{"compound": "monoclinic Bi2Sb4Te9", "space_group": "C2/m, no. 12", "system": "2D sheet, 1L", "method": "PBE+D3(BJ)", "IP [eV]": 5.0}
{"compound": "B1 strontia", "system": "(110) facet, 3.6 Å thick film", "method": "r2SCAN", "IP [eV]": 3.2}
{"compound": "Mg3Zn2O5", "space_group": "C2/m", "system": "(100) surface, 8.6 Å film", "method": "PBE", "IP [eV]": 3.8}
{"compound": "monoclinic FeTeS", "space_group": "P2_1/c, no. 14", "system": "(010) facet, 11.8 Å thick film", "method": "BLYP", "remark": "doubtful", "IP [eV]": 4.4}
{"compound": "tetragonal lead tin oxide (PbSnO2)", "space_group": "P4mm, no. 99", "system": "2D sheet, 2 ML", "method": "rev-vdW-DF2", "remark": "doubtful", "IP [eV]": 3.3}
{"compound": "wurtzite gallium(III) arsenide", "system": "(10-10) facet, 6.9 Å thick film", "experiment": "GaAs (F-43m): ionisation energy 5.5 eV (photoemission threshold)", "method": "LDA", "IP [eV]": 5.2}
{"compound": "WMoSe4", "space_group": "C2/m", "system": "sheet, 2 layers", "method": "LDA", "IP [eV]": 5.3}
{"compound": "TiO2", "space_group": "P6222", "system": "(10-11) surface, 7.8 Å film", "experiment": "TiO2 (phase not stated): ionisation energy 7.3 eV", "method": "PBEsol", "IP [eV]": 7.9}
{"compound": "In2Al3GaSe4S2", "system": "2D sheet", "method": "PBE", "IP [eV]": 6.0}
{"compound": "rock-salt NaCl", "space_group": "Fm-3m", "system": "(110) surface, 15.8 Å film", "experiment": "NaCl (Fm-3m): ionisation energy 9 eV", "method": "HSE06@PBE", "IP [eV]": 7.3}
{"compound": "orthorhombic gallium aluminum arsenide (Ga2AlAs3)", "space_group": "Imm2, no. 44", "system": "(100) facet, 10.2 Å thick film", "method": "PBE0@PBE", "IP [eV]": 5.8}
{"compound": "wurtzite SiGe", "space_group": "P63mc", "system": "(11-20) surface, 5.9 Å film, hydrogen-capped", "method": "r2SCAN", "IP [eV]": 5.3}
{"compound": "jervisite (NaScSi2O6)", "system": "(001) facet, 10.3 Å thick film", "method": "PBEsol", "IP [eV]": 5.7}
{"compound": "monoclinic aluminium phosphate (AlPO4)", "space_group": "P2_1, no. 4", "system": "(001) facet, 9.0 Å thick film", "method": "HSE06", "IP [eV]": 9.1}
{"compound": "orthorhombic tridymite (silicon dioxide)", "space_group": "C222_1, no. 20", "system": "(110) facet, 13.2 Å thick film", "experiment": "SiO2 (amorphous): ionisation energy 9.4 eV", "method": "HSE06@PBE", "IP [eV]": 7.9}
{"compound": "SnSi2", "space_group": "I-4m2", "system": "(100) surface, 8.3 Å film, hydrogen-capped", "method": "HSE06@PBE", "IP [eV]": 4.8}
{"compound": "monoclinic Hf2S3Se", "space_group": "Cm, no. 8", "system": "2D sheet, 3 ML", "method": "rVV10", "IP [eV]": 6.1}
{"compound": "rhombohedral CdBe4S3Se2", "space_group": "R3m, no. 160", "system": "(11-20) facet, 7.2 Å thick film", "method": "PBEsol", "IP [eV]": 6.0}
{"compound": "trigonal InGaNSb", "space_group": "P3m1, no. 156", "system": "(11-20) facet, 3.9 Å thick film", "method": "PBE", "IP [eV]": 4.7}
{"compound": "orthorhombic lithium silver fluoride (LiAgF2)", "space_group": "Pmn2_1, no. 31", "system": "(100) facet, 9.4 Å thick film", "method": "WC", "IP [eV]": 5.9}
{"compound": "monoclinic TiGe2O6", "space_group": "C2, no. 5", "system": "(001) facet, 11.6 Å thick film", "method": "HSE06", "IP [eV]": 9.5}
{"compound": "zincblende cadmium(II) oxide", "system": "(110) facet, 10.9 Å thick film", "method": "PBEsol", "IP [eV]": 5.8}
{"compound": "rhombohedral lead(II) bromide (PbBr2)", "space_group": "R-3m, no. 166", "system": "2D sheet, 5 ML", "method": "LDA", "IP [eV]": 7.1}
{"compound": "wurtzite MgTe", "space_group": "P63mc", "system": "(11-20) surface, 9.1 Å film", "method": "LDA", "IP [eV]": 6.1}
{"compound": "zincblende indium(III) arsenide", "system": "(110) facet, 6.6 Å thick film", "experiment": "ionisation energy 5.31 eV (single crystal, (110) face, 2.5e+15 carriers per cm³, 300 K, photoelectric emission)", "method": "PBE", "IP [eV]": 4.9}
{"compound": "Sc2AlN3", "space_group": "P-3m1", "system": "(10-10) surface, 13.4 Å film", "method": "PBEsol", "IP [eV]": 4.0}
{"compound": "trigonal gallium aluminum arsenide (GaAlAs2)", "space_group": "P3m1, no. 156", "system": "(11-20) facet, 6.0 Å thick film", "method": "PBE+D3", "IP [eV]": 5.3}
{"compound": "Bi2OSe2", "system": "neutral selenium monovacancy (4-fold site) in a sheet, supercell size: 20 atoms", "method": "HSE06@PBE", "remark": "doubtful", "IP [eV]": 5.2}
{"compound": "cubic tin(II) telluride", "system": "(001) facet, 9.4 Å thick film", "method": "r2SCAN", "IP [eV]": 4.3}
{"compound": "hexagonal-diamond germanium", "system": "(11-20) facet, 6.0 Å layer with hydrogen surface passivation", "method": "SCAN", "IP [eV]": 5.1}
{"compound": "GaSb", "system": "(110) film, about 13 Å thick, with As for the outermost Sb", "method": "HSE06@PBE", "IP [eV]": 4.9}
{"compound": "monoclinic lithium carbonate", "system": "(001) facet, 11.2 Å thick film", "method": "PBE0@PBE", "IP [eV]": 8.0}